[ωB97M(2)//PBE0-D3(BJ)] the gas-phase reaction ZnCl(NEtMe) → ZnCl + NEtMe (remark: not checked against measurements): bond dissociation enthalpy at 298 K = 292.5 kJ/mol
[ωB97M-V//PBE0-D3(BJ)] gas-phase reaction B(SiH3)Cl2 → B(SiH3)Cl + Cl (remark: not checked against measurements): bond dissociation enthalpy at 298 K = 499.0 kJ/mol, Gibbs energy of reaction at 298 K and 1 bar = 461 kJ/mol, Gibbs energy of reaction at 500 K and 1 bar = 434 kJ/mol, Gibbs energy of reaction at 700 K and 1 bar = 408 kJ/mol
[ωB97M(2)//PBE0-D3(BJ)] the gas-phase reaction ZnCl2(NHMe2) → ZnCl2 + HNMe2 (remark: not checked against measurements): bond dissociation enthalpy at 298 K = 105.4 kJ/mol
[CCSD(T)//PBE0-D3(BJ)] gas-phase reaction NbF4(OiPr) → NbF4 + OiPr (remark: not checked against measurements): bond dissociation enthalpy at 298 K = 402.6 kJ/mol
[PBE0-D3(BJ)] gas-phase reaction Ge(SiMe3)Cl3 → GeCl3 + SiMe3: bond dissociation enthalpy at 298 K = 319.7 kJ/mol, reaction entropy at 298 K and 1 bar = 183 J/(mol K)
[PBE0-D3(BJ)] gas-phase reaction LaCl2(SH) → LaCl2 + SH (remark: not checked against measurements): bond dissociation enthalpy at 298 K = 387.4 kJ/mol, reaction entropy at 298 K and 1 bar = 130 J/(mol K)
[r2SCAN-D4//PBE0-D3(BJ)] gas-phase reaction SnF4(NCMe) → SnF4 + MeCN, NCMe: acetonitrile (remark: not checked against measurements): bond dissociation enthalpy at 298 K = 75.7 kJ/mol
[ωB97M-V//PBE0-D3(BJ) in PySCF] the gas-phase reaction InMe2(SiH3) → InMe(SiH3) + Me (remark: not checked against measurements): bond dissociation enthalpy at 298 K = 264.7 kJ/mol
[CCSD(T)//PBE0-D3(BJ)] gas-phase reaction La(iBu)3 → La(iBu)2 + iBu (remark: not checked against measurements; the program warned about an electronic state): bond dissociation enthalpy at 298 K = 279.3 kJ/mol
[r2SCAN-D4//PBE0-D3(BJ)] gas-phase reaction Sn(NMe2)2(OiPr)2 → Sn(NMe2)2(OiPr) + OiPr (remark: not checked against measurements): bond dissociation enthalpy at 298 K = 271.8 kJ/mol
[ωB97M(2)//PBE0-D3(BJ)] the gas-phase reaction GaMe2(iBu) → GaMe2 + iBu (remark: not checked against measurements): bond dissociation enthalpy at 298 K = 308.5 kJ/mol
[PBE0-D3(BJ)] gas-phase reaction Ag(iPr-amd) → Ag + iPr-amd, iPr-amd: N,N'-diisopropylacetamidinato (remark: not checked against measurements): bond dissociation enthalpy at 298 K = 183.1 kJ/mol, reaction entropy at 298 K and 1 bar = 133 J/(mol K)